First-principles data

Sn3SiSeO7 (C2) by DFT-r2SCAN (remark: doubtful: the cell and its end members may not have kept one structure) → E_mix (ref. Sn3SiO8 and Sn3SiSe8, both C222) 177.7 meV/atom